BaSrTi₂Te₆ in P6̄m2 by LAK (remark: doubtful: it includes the strain energy of another functional's geometry) → ΔE_mix vs. P63/mmc BaTiTe₃ and P63/mmc SrTiTe₃ 0.995 meV/atom